Calculated properties

Task: estimate the PBEsol result for ZrBi2SrO6 (R3, #146).
Answer: wavenumber of the lowest-lying optical phonon at the Brillouin zone centre (negative if imaginary) 78.25 1/cm, average high-frequency dielectric constant 5.718, orientationally averaged refractive index in the long-wavelength limit 2.391 and n_e − n_o -0.088

Task: estimate the PBEsol result for AlIn3N3As (Pmm2, #25).
Answer: wavenumber of the lowest-lying optical phonon at the Brillouin zone centre (negative if imaginary) 63.72 1/cm

Q: What does r2SCAN give for HfMg2O4 (C2/m, #12) (-1.5% biaxial strain in the (100) plane)?
A: The wavenumber of the lowest-lying optical phonon at the Brillouin zone centre (negative if imaginary) is 152.0 1/cm, the average high-frequency dielectric constant is 3.201 and the orientationally averaged refractive index in the long-wavelength limit is 1.789.

Q: What does r2SCAN give for InAlPd4Sc6 (I4/mmm, #139)?
A: The wavenumber of the lowest-lying optical phonon at the Brillouin zone centre (negative if imaginary) is 40.62 1/cm.

Q: What does MACE-MPA-0 (machine-learned potential) give for NiPdIrTa (I-4m2, #119)?
A: The wavenumber of the lowest-lying optical phonon at the Brillouin zone centre (negative if imaginary) is 105.0 1/cm.

Q: What does PET-OMAD-S (machine-learned potential) give for Zn4OTe3 (P-43m, #215) (-1.5% biaxial strain in the (001) plane)?
A: The wavenumber of the lowest-lying optical phonon at the Brillouin zone centre (negative if imaginary) is 56.14 1/cm.

Q: What does PBEsol give for Sc2Sr3O6 (I4/mmm, #139)?
A: The wavenumber of the lowest-lying optical phonon at the Brillouin zone centre (negative if imaginary) is 63.41 1/cm, the average high-frequency dielectric constant is 4.104, the orientationally averaged refractive index in the long-wavelength limit is 2.026 and the n_e − n_o is -0.013.

Q: What does Stillinger-Weber (force field) give for Zn3CdSe4 (P-4m2, #115) (-1.5% biaxial strain in the (110) plane)?
A: The wavenumber of the lowest-lying optical phonon at the Brillouin zone centre (negative if imaginary) is 62.20 1/cm.

Q: What does PBEsol give for Cu3YP (I4mm, #107)?
A: The wavenumber of the lowest-lying optical phonon at the Brillouin zone centre (negative if imaginary) is 121.6 1/cm, the phonon-limited in-plane resistivity ρ_ab at 300 K is 16.01 micro-ohm cm, the phonon-induced electrical resistivity in the c direction at 300 K is 11.67 micro-ohm cm, the λ_ep is 0.286 and the electron mean free path λ (300 K) is 9.286 nm.

Q: What does r2SCAN give for In3B2P3As2 (Imm2, #44)?
A: The wavenumber of the lowest-lying optical phonon at the Brillouin zone centre (negative if imaginary) is 41.94 1/cm.

Task: estimate the r2SCAN result for Sn2In2Mg4CaSr (Amm2, #38).
Answer: wavenumber of the lowest-lying optical phonon at the Brillouin zone centre (negative if imaginary) 59.09 1/cm

Q: What does r2SCAN+D3(BJ) give for PbCa2Br6 (C2/m, #12)?
A: The wavenumber of the lowest-lying optical phonon at the Brillouin zone centre (negative if imaginary) is 14.78 1/cm.